DFT results

## cubic mercuric selenide in Pa-3, No. 205
DFT-PBE results
mass per unit volume: 8.36 g/cm^3
ΔE vs. competing phases: 86 meV atom⁻¹
E_coh per atom: 1.53 eV/atom
electronic DOS g(EF): 0.02 per eV per atom
experimental value: HgSe (F-43m): density 8.26 g/cm³ (298 K), cohesive energy 80 kcal/mol

## orthorhombic Fe2NiS6 in Pnnm, No. 58
DFT-PBE results
net magnetic moment μ: 0.0 μB per atom

## orthorhombic AsBr3Cl4 in P2_12_12, No. 18
r²SCAN+D4 results
net magnetic moment μ: 0.0 μB per atom

## rhombohedral BrMnO in R-3, No. 148
DFT-PBE results
enthalpy of formation: -1.2 eV/atom

## tetragonal Br2Cs5F11Zr2 in I4/mmm, No. 139
DFT-r2SCAN results
calculated band-gap energy: 4.5 eV

## B2 MnNi in Pm-3m, No. 221
PBEsol+DMFT at 600 K with a fixed double counting, paramagnetic results
DMFT-calculated electronic gap of the paramagnet: 0.0 eV
maximum DMFT instantaneous local moment √⟨m_z²⟩: 3.77 μ_B
largest persistent on-site moment along one axis in the paramagnetic DMFT solution: 3.6 μ_B
experimental value: MnNi (L1_0, P4/mmm): band gap 0 eV (a metal, no gap)

## NaMnSe2 in Pm
DFT-HSE06 results
calculated band-gap energy: 0.8 eV

## Sc2Ni6Be11 in R-3m
DFT-r2SCAN results
net magnetic moment μ: 0.0 μB per atom

## monoclinic lithium metavanadate in C2/m, No. 12
r²SCAN+rVV10 results
enthalpy of formation: -2.5 eV/atom

## orthorhombic AuLaS in Pnma, No. 62
DFT-PBE results
volume per atom: 27 Å³/atom

## tetragonal As3Cd4K in P4/mmm, No. 123
DFT-HSE06 results
calculated band-gap energy: 0.5 eV

## orthorhombic Ca2CrO6V in Ima2, No. 46, element: Cr
PBEsol+U+V results
mean Hubbard parameter U from linear-response calculations: 6.59 eV
mean linear-response V (metal–ligand): 1.42 eV
d-state share of the valence band edge calculated with PBEsol+U+V: 21 %

## rhombohedral CrFe3O6 in R-3, No. 148
DFT-HSE06 results
calculated band-gap energy: 2.9 eV

## hexagonal Hf9Re2Zr3 in P6_3/mmc, No. 194
a learned potential, which relaxed it where DFT didn't results
V (MLIP-relaxed): 21.47 Å³/atom
formation energy ΔEf predicted by a machine-learned interatomic potential (MLIP) for its own relaxed structure: 0.021 eV/atom
distance to the convex hull for the structure optimised solely with a machine-learnt potential: 136 meV atom⁻¹

## monoclinic CsLa2NaO4 in P2_1, No. 4
r²SCAN+rVV10 results
volume per atom: 19 Å³/atom

## tetragonal BaFFeO2 in P4/mmm, No. 123, double counting: following, kelvin: 600
PBEsol+DMFT at 600 K, paramagnetic results
DMFT-calculated electronic gap of the paramagnet: 2.4 eV
largest persistent on-site moment along one axis in the paramagnetic DMFT solution: 4.7 μ_B
maximum DMFT instantaneous local moment √⟨m_z²⟩: 4.71 μ_B

## Na3Co2S2Cl3 in I4/mmm
r²SCAN+rVV10 results
calculated band-gap energy: 0.0 eV

## rhombohedral KNaSe4Y2 in R-3m, No. 166
r²SCAN+rVV10 results
net magnetic moment μ: 0.0 μB per atom

## HfPtSn in F-43m
DFT-r2SCAN results
Bader charge on Pt: -2.01 e

## trigonal H6MgSr2 in P-3m1, No. 164
DFT-r2SCAN results
mass per unit volume: 3.15 g/cm^3
ΔE vs. competing phases: 5 meV atom⁻¹
E_coh per atom: 2.69 eV/atom

## orthorhombic BaHgO2 in Pnnm, No. 58
r²SCANh results
net magnetic moment μ: 0.0 μB per atom

## PaCu2Ge2 in C2/m
DFT-r2SCAN results
enthalpy of formation: -0.3 eV/atom

## monoclinic NaPb2RbSe3 in C2, No. 5
r²SCAN+rVV10 results
volume per atom: 34 Å³/atom

## orthorhombic Ag2GeNa2 in Fdd2, No. 43
DFT-r2SCAN results
net magnetic moment μ: 0.0 μB per atom